Calculated properties

According to RPBE at r2SCAN's lattice, a N interstitial complexed with an O interstitial in 4H-SiC (4H, q = +1, Cs symmetry) has an average N–C bond length over 2 bonds to the defect N of 1.465 Å and a bond length r(O–C) in the defect centre of 1.454 Å.